| compound | space group | case | functional | Sn Mössbauer isomer shift with respect to CaSnO3 or SnO2 [mm/s] | nuclear quadrupole splitting of Sn [mm/s] | Vzz at the Sn nucleus [×10²¹ V/m²] | asymmetry parameter of the electric field gradient at Sn |
|---|---|---|---|---|---|---|---|
| Cs2SnIBr5 | I4mm | 119Sn Mössbauer spectrum | r2SCAN+rVV10 | 1.11 | 0.12 | -1.40 | 0.00 |
| Na2PbSnS4 | Pmn21 | 119Sn Mössbauer spectrum | r2SCAN+rVV10 | 1.31 | -0.63 | 7.19 | 0.64 |
| Ba2Zn5Sn | Cmcm | 119Sn Mössbauer spectrum | DFT (r2SCAN) | 1.98 | 0.83 | -9.88 | 0.27 |
| Nb4ZnSnC2 | P-6m2 | 119Sn Mössbauer spectrum | DFT (r2SCAN) | 1.93 | 2.14 | -25.9 | 0.00 |
| SnGe2O4 | P42/mbc | 119Sn Mössbauer spectrum | DFT (r2SCAN) | 0.17 | -0.23 | 2.55 | 0.82 |
| Sc2Sn | Pnma | 119Sn Mössbauer spectrum | DFT (r2SCAN) | 1.73 | -0.94 | 10.8 | 0.55 |
| InSnSe3 | P-31m | 119Sn Mössbauer spectrum | r2SCAN+rVV10 | 1.77 | 0.91 | -10.9 | 0.00 |
| Ti12In3Sn | Pmmm | 119Sn Mössbauer spectrum | DFT (r2SCAN) | 1.50 | 0.01 | -0.161 | 0.83 |